{"compound": "Ba2ZnBi2", "space_group": "Ibam, No. 72", "system": "(130)-oriented surface, outermost layer Ba, subsurface Bi and BaBi", "method": "r2SCAN+rVV10", "outer atoms move out from slab middle (Ba) [Å]": -0.17}
{"compound": "Sr3MgPtO6", "space_group": "R-3c, No. 167", "system": "(11-20)-oriented surface, outermost layer 2 Sr, subsurface 2 O, from the bulk band edges", "method": "HSE06", "ionization potential [eV]": 4.0}
{"compound": "GaAl2N3", "space_group": "Cc", "system": "interstitial H", "method": "HSE06", "transition level above valence band (+1/-1) [eV]": 3.00, "transition level below conduction band (+1/-1) [eV]": 1.56}
{"compound": "apatite-type Ba5V3O12F", "system": "vacant F site", "method": "r2SCAN with HSE06 band edges", "transition level above valence band (+1/0) [eV]": 4.55, "transition level below conduction band (+1/0) [eV]": 1.13, "transition level above valence band (0/-1) [eV]": 5.08, "transition level below conduction band (0/-1) [eV]": 0.60}